180° domain wall parallel to (10-10) in SiC (wurtzite, P6_3mc), the zigzag inversion boundary IDB*, at -4% biaxial strain across the polar axis | r2SCAN+rVV10 (remark: not checked against measurements) | γDW 572.4 mJ/m² | polarization difference across the domain wall 420.6 μC/cm2
amorphous ternary oxide containing indium and zinc in a mole ratio of 1 to 3, O atom (bonded to 1 In and 3 Zn; 3.18 Å from the defect) at interstitial H (charge +1; as a hydroxyl; nearest metals Zn at 2.2 Å, Zn at 2.3 Å, In at 2.7 Å, In at 2.8 Å and Zn at 2.9 Å) | r2SCAN (remark: such values missed their lab check; a learned potential made the glass) | ¹⁷O QCC (C_Q) 1.91 MHz | η (EFG) 0.48
Sc in place of Al paired with O in place of N at the 180° domain wall on (11-20) in wurtzite AlN, the armchair inversion boundary, charge +1, defect at (0.333, 0.667, 0) and (0.333, 0.667, -0.5) of the non-polar parent's cell, one defect per 107 Å² of wall, wall moving held flat | LDA on r2SCAN+rVV10 geometries (remark: not checked against measurements) | ΔE‡ for motion of the undefected domain wall, same area of wall 1.946 eV
amorphous WO3 slab with a surface OH density of 4.1 per nm², modeling the native oxide on tungsten, reaction O-[C3H9Si]* + Hf(NMe2)4 → O-Hf(NMe2)3* + [C3H9Si]NMe2 (Hf(NMe2)4 = tetrakis(dimethylamido)hafnium) at a full inhibitor layer of (dimethylamino)trimethylsilane (bound by SiMe3(NMe2) + H* → SiC3H9* + C2H7N; 2.7 per nm²), less one molecule per cell,, 1.46 nm² cell, gas at 10 Pa | transition-state theory on optB88-vdW//r2SCAN+rVV10 (remark: not checked against measurements; from a constrained structure, not a true saddle; one patch of a glass that a learned potential made; the constraint may raise the top; with estimated vibrations) | lg(r_net / s⁻¹) per site, competing pathways excluded, T = 150 °C -25.3 | lg(r_net / s⁻¹) per site, competing pathways excluded, T = 250 °C -21.6 | lg(r_net / s⁻¹) per site, competing pathways excluded, T = 350 °C -19.0
tungsten silicide (WSi2) in I4/mmm, No. 139, C11b structure, in compression along [110], other stresses relaxed | r2SCAN (remark: past the first instability in r2SCAN) | smallest silicon–silicon separation at maximum stress between atoms that were neighbours at zero strain 2.3 Å | length of the longest original Si–Si bond at the stress maximum 2.93 Å | minimum W–Si distance at maximum stress among atoms that are neighbors in the unstrained crystal 2.37 Å | d_max(W–Si) at peak stress over pairs that are neighbors at zero strain 2.81 Å
amorphous 1:2:1 indium-gallium-zinc oxide, O atom (bonded to 2 Ga and 2 Zn; 3.03 Å from the defect) at an O vacancy (charge +2; the missing O was bonded to 1 In, 2 Ga and 1 Zn; nearest metals Ga at 2.4 Å, Zn at 2.5 Å, In at 2.5 Å, Ga at 2.8 Å and Ga at 3.6 Å) | LAK on r2SCAN geometries (remark: such values missed their lab check; a learned potential made the glass) | ¹⁷O QCC (C_Q) 2.34 MHz
breaking of the Si–C bond in Si(OH)F2-CH2SiH3 (model cluster for SiC or SiCO) by aqueous HF, 3 further explicit waters, etchant at 1 mol/L, associative path | LC-ωPBE-D3(BJ)/SMD//B3LYP-D4 (remark: this method missed its lab check) | ΔG‡ at 25 °C (maximum rise in G from the reactants or any prior minimum) 147.6 kJ/mol | decadic logarithm of the Eyring–Polanyi rate per bond in s⁻¹ at 25 °C with etchant at 1 mol dm⁻³ -13.1
one W dopant at a first-layer Ir lattice site of the Ir(111) slab | BEEF-vdW on rescaled rev-vdW-DF2 geometries (remark: the same calculation in rev-vdW-DF2 missed its lab check on pure metals) | ΔE_sub (W from W(s), Ir to Ir(s)) -0.67 eV | segregation energy relative to the equivalent site 4.4 Å below the surface (negative if this site is favored) 0.57 eV
β-trisilicon tetranitride, As-on-N substitution (AsN), on the N site with 3 Si neighbours at a mean 1.73 Å, net spin 0 μB at charge +2 and 1 μB at charge +1 | HISS (remark: one charge is never the lowest (negative U); such values missed their lab check) | reorganisation energy λ for q = +2, starting at the q = +1 equilibrium geometry 1.41 eV | electron–phonon coupling strength (Huang–Rhys factor) in charge state +2, from the geometry of charge state +1 31 | effective vibrational quantum ħΩ at charge +2 along the generalized coordinate Q between charge states +2 and +1 41 meV | reorganisation energy λ for q = +1, starting at the q = +2 equilibrium geometry 2.05 eV | electron–phonon coupling strength (Huang–Rhys factor) in charge state +1, from the geometry of charge state +2 77 | effective vibrational quantum ħΩ at charge +1 along the generalized coordinate Q between charge states +2 and +1 24 meV
Si-N bond breaking in silicon oxynitride (modeled by the cluster Si(NHSiH3)(OSiH3)(OH)-NHSiH3) by H2O with assistance from H3PO4 in aqueous solution, 3 further explicit waters, etchant at 1 mol/L, associative path | ωB97M-V/SMD//B3LYP-D4 (remark: this method missed its lab check; ωB97M-V's Si-N barriers are far below those from measured etch rates) | gas-phase electronic energy term in the Gibbs free energy barrier ΔG‡ at 25 °C -77.3 kJ/mol | continuum solvation contribution to the Gibbs energy of activation at 25 °C 47.9 kJ/mol | contribution of the zero-point energy change to the free energy of activation at 25 °C 17.8 kJ/mol | finite-temperature enthalpy correction to the Gibbs free energy barrier (without ZPVE) at 25 °C -3.8 kJ/mol | activation entropy term −TΔS‡ at 25 °C 66.5 kJ/mol
the aqueous equilibrium [CrO2(O2)(H2O)] ⇌ [CrO2(O2)(OH)]⁻ + H⁺, ligand, in any protonation state: peroxide | ωB97M-V/SMD//B3LYP-D4 with 12 explicit outer waters (remark: this method missed its lab check; the method's mean absolute error on like measurements is 1.6 log units) | pK_a at 25 °C 2.0 | standard Gibbs free energy change for the reaction at 25 °C 11.4 kJ/mol
amorphous In-Ga-Zn oxide (In:Ga:Zn = 2:1:1), O atom (bonded to 1 In, 1 Ga and 1 Zn; 3.31 Å from the defect) at an O vacancy (charge 0; the missing O was bonded to 3 In and 1 Zn; nearest metals Zn at 1.8 Å, In at 1.9 Å, In at 2.1 Å, In at 2.2 Å and In at 3.6 Å) | HSE06 on r2SCAN geometries (remark: such values missed their lab check; a learned potential made the glass; includes a lasting rearrangement of the glass) | ¹⁷O QCC (C_Q) 4.66 MHz
neutral Be atom interacting with a neutral Ti atom in vacuum, lowest electronic state found, relative to the separate atoms | scalar-relativistic Hartree-Fock (remark: not checked against measurements) | energy relative to the separated atoms at R = 0.7 Å 93.63 eV | energy relative to the separated atoms at R = 0.8 Å 57.65 eV | energy relative to the separated atoms at R = 0.9 Å 35.83 eV | energy relative to the separated atoms at R = 1 Å 23.06 eV | energy relative to the separated atoms at R = 1.1 Å 15.75 eV | energy relative to the separated atoms at R = 1.2 Å 11.56 eV
gaseous GeEt4, name: tetraethylgermane | binary-encounter-Bethe (BEB) theory on Hartree-Fock orbitals with an ωB97M-V threshold (remark: not checked against measurements) | total electron ionization (EI) cross-section maximum 26.3 Å² | electron energy at which the ionization cross section peaks 71 eV
bare Rh(111) slab, reacted H2O2 (split into O (on Rh) and H2O (on Rh)), coverage 1.01 per nm² | r2SCAN on r2SCAN+rVV10 geometries (remark: other products may be lower) | WF after adsorption 4.76 eV
α-quartz silicon dioxide, C interstitial (C_i), charge -1, C1 symmetry, local vibrational mode: the 2nd highest of 2, an asymmetric Si-C-Si stretch, in a phonon gap | HSE06 at r2SCAN's lattice (remark: its lab check passed, but had no case like this) | harmonic frequency ω 1023 cm^-1
HfO2 (Pca2₁), clamped to the polar phase's (001) plane at +2% biaxial strain, in its own lowest orientation | PBEsol (remark: not checked against measurements) | ΔE vs. polar Pca21 film -11.8 meV per formula unit
Co(CO)3(NO)* → Co(CO)3* + NO* on Co(0001) | optB88-vdW//rev-vdW-DF2 (remark: the same calculation in rev-vdW-DF2 missed its lab check; a ligand is bound by another atom than usual; it probably has a faster way to split) | barrier height from the adsorbed reactant to the transition state 0.23 eV
neutral Se atom interacting with a neutral Pd atom in vacuum, lowest electronic state found, positive if the Pd end is positive | scalar-relativistic r2SCAN | μ at 0.8 Å separation -1.19 D | μ at 0.9 Å separation 0.54 D | μ at 1 Å separation -0.83 D | μ at 1.1 Å separation -0.13 D | μ at 1.2 Å separation -0.36 D | μ at 1.3 Å separation 0.26 D
rearranged form of bare β-Ga2O3(010), after replacing 5.1 O per nm² by 2 Br each, reaction O(surface) + 2 HBr(g) → 2 Br(surface) + H2O(g), 1.37 nm² cell | rev-vdW-DF2//r2SCAN+rVV10 (remark: not checked against measurements; a rebuilt layer, which a real surface needn't reach) | coverage-averaged reaction energy, 0 → this coverage -1.83 eV | average reaction energy from 2.9 per nm² to this coverage -1.06 eV
cyclo-CH(CH2CH3)CH2CH2CH2CH2CH2 adsorption structure on Mo(110) | detailed balance with unit sticking on rev-vdW-DF2 (remark: this method missed its lab check on binding energies) | desorption rate constant at 200 °C, log10(k/s⁻¹) 7.7 | desorption rate constant at 300 °C, log10(k/s⁻¹) 9.2 | desorption rate constant at 400 °C, log10(k/s⁻¹) 10.3
CaPtSi in P213, No. 198, r2SCAN structure | PBEsol + Boltzmann transport with a constant mean free path (remark: the same calculation in r2SCAN missed its lab check) | apparent carrier density 1/(e·abs(⟨RH⟩)) at 295 K 0.707 ×10²² cm⁻³ | Hall mobility at 295 K normalized to a 1 nm mean free path 2.38 cm²/Vs
amorphous form of InGaZnO4, O atom (bonded to 3 In and 1 Ga; 3.26 Å from the defect) at an O vacancy holding one H (charge +1; as H on metal; the missing O was bonded to 1 In, 2 Ga and 1 Zn; nearest metals Ga at 1.9 Å, Zn at 2.1 Å, In at 2.3 Å, Ga at 2.5 Å and Ga at 2.9 Å) | HSE06 on r2SCAN geometries (remark: such values missed their lab check; a learned potential made the glass) | ¹⁷O QCC (C_Q) 2.41 MHz
amorphous form of In2O3, In atom (bonded to 6 O at 2.10 to 2.35 Å), defect-free, quenched sample 2 | r2SCAN with semicore states (remark: such values missed their lab check, which had only other elements; a learned potential made the glass) | ¹¹⁵In NQCC (C_Q) -259 MHz
[Ga(H2O)6]3+ + C2H4NO2- = [Ga(C2H4NO2)(H2O)4]2+ + 2 H2O (aqueous), ligand, in any protonation state: glycinate | LC-ωPBE-D3(BJ)/SMD//B3LYP-D4 with no outer waters (remark: the same calculation in ωB97M-V/SMD missed its lab check; the method's mean absolute error on like measurements is 8.8 log units) | log10 of the complex formation constant at 25 °C 23.3
gas-phase reaction [InCl2(OH)]2 → 2 InCl2(OH) | CCSD(T)//PBE0-D3(BJ) (remark: not checked against measurements) | enthalpy of dissociation at 298 K 223.8 kJ/mol
H3O⁺-mediated hydrolysis of the Si–C bond of the SiC or SiCO model cluster Si(OH)3-CH2SiH3 in water, 1 further explicit water, etchant at 1 mol/L, an alternative to the lowest path found, direct path with no adduct | r2SCAN-D4/SMD//B3LYP-D4 (remark: this method missed its lab check; with so few waters the separated reactants lie too high, so the etchant seems too reactive) | ΔG‡ at 25 °C (maximum rise in G from the reactants or any prior minimum) 139.7 kJ/mol
cyclo[CH2CH2CH2CH2CH] adsorbed on Si-terminated ZrSi2(021) (axes c < a < b) | rev-vdW-DF2 | shortest adsorbate-to-substrate C–Si bond distance 1.94 Å | shortest adsorbate-to-substrate C–Zr bond distance 2.87 Å | shortest adsorbate-to-substrate H–Zr bond distance 2.23 Å | longest C-C bond length in the adsorbate 1.55 Å
gaseous Hf(OSiH2OSiH2OH)CpCl2 | ωB97X-D3(BJ) | molecular dipole moment 2.69 D
the reaction H2* → 2 H* on Ru(0001) precovered with 1.3 PhEt per nm², 1.59 nm² cell, PhEt: ethylbenzene | harmonic transition-state theory on RPBE//rev-vdW-DF2 | log10 kf(200 °C) in s⁻¹ 11.6 | log10 kf(300 °C) in s⁻¹ 12.0 | log10 kf(400 °C) in s⁻¹ 12.2 | log10 of the reverse reaction rate per site in s⁻¹ at unit coverages and 300 °C 7.3 | log10 of the reactive uptake coefficient at 300 °C, excluding site blocking by the layer -0.5
polar orthorhombic (Pca21) HfO2 with Ca on 9.38% of the cation sites and compensating vacancies on 4.69% of the O sites, stress-free, one quasi-random Hf29Ca3O61 cell | PBEsol (remark: not checked against measurements; the polar phase is strongly distorted; a more distorted form of the stress-free polar phase is lower) | direction-averaged optical permittivity 4.92
the reaction Al(CH3)2Cl* + RhCl(CO)2* → Al(CH3)2Cl2* + Rh(CO)2* on Al/Rh-terminated RhAl(110) | RPBE//rev-vdW-DF2 (remark: close to its periodic image, so may depend on the cell's size; only an estimate, as no saddle converged; further bonds break past the saddle) | Ea relative to separately adsorbed reactants 0.78 eV